* a-La₂O₃, reaction La-O + H2O → La-OH + H-O of one molecule with one La-O bond, at one 2.39 Å bond picked for a low product, with the attacked La bonded to 6 O, and the leaving O to 3 La at angles of 105° and 106° to the bond, before the molecule comes: r²SCAN+rVV10 (remark: a learned potential made the glass) net Bader charge of the lanthanum atom under attack 2.10 e, Bader charge of the leaving oxygen -1.36 e
* a-LaAlO₃, reaction La-O + CH3OH → La-OCH3 + H-O of one molecule with one La-O bond, reactant state with adjacent molecule, typical La–O bond 2.64 Å, attacked La with 7 O, leaving O bonded to 2 Al and 1 La, angles to the bond 92° and 113°: r²SCAN+rVV10 (remark: a learned potential made the glass; other bonds change too) net Bader charge of the lanthanum atom under attack 2.13 e, Bader charge of the leaving oxygen -1.62 e, Bader charge of the oxygen from the molecule -1.23 e, Bader charge on the transferred H atom 0.64 e